Formula; System; Functional; Shortest B–W interatomic distance [Å]; net Bader charge of the B solute atom [e]; Expansion normal to the boundary relative to the clean boundary [Å]
B at the Σ13 (431)[-111] symmetric tilt grain boundary in bcc W; interstitial, 0.98 solute atoms per nm²; r²SCAN; 2.23; -1.06; 0.03